| crystal | symmetry | system | functional | computed smallest direct gap [eV] |
|---|---|---|---|---|
| CsIF6 | R-3 | +1% biaxial strain in the (10-10) plane | GW (G0W0@HSE06) | 7.432 |